First-principles data

Within HSE06 ΔSCF on r2SCAN geometries, a vacancy–In defect pair (VO–InHf) in monoclinic hafnium oxide (space group P21/c) (charge -3, on the O site with 3 Hf at 2.04 to 2.14 Å, atom: Hf with 6 O at 2.12 to 2.26 Å, 2.0 Å from the defect) (remark: such values missed their lab check, which had only other elements; the frozen core may make Hf's shifts 10 to 20% too large) is found to have a Hf 4f binding energy shift with respect to the pristine bulk of -2.37 eV.
Within HSE06 ΔSCF on r2SCAN+rVV10 geometries, a C atom (in CH5O3Si; bonded to 3 H and Si) of the adsorbed product of the step O-SiH2Me* + O3 → O-SiHMe(OOOH)* (earlier: SiH3Me binds at O-H and loses H as H2) on α-cristobalite SiO2(101) with 4.9 Q³ silanols/nm² (coverage 0.61 per nm²) (remark: its lab check passed, but had no case like this; the product may have lower forms) is found to have a BE(C 1s) relative to E_vac of the surface prior to adsorption (single-line experimental calibration) of 289.93 eV.